{"formula": "cubic HoCu3Mn4O12", "sg": "No. 204", "xc": "r2SCAN+U", "highest nuclear quadrupole resonance frequency of oxygen [MHz]": 1.31}
{"formula": "Ba2FeSnO6", "sg": "Fm-3m", "xc": "r2SCAN+U", "highest nuclear quadrupole resonance frequency of oxygen [MHz]": 2.33}
{"formula": "PdRh2S4", "sg": "Fd-3m", "xc": "DFT-r2SCAN", "highest nuclear quadrupole resonance frequency of sulfur [MHz]": 1.43}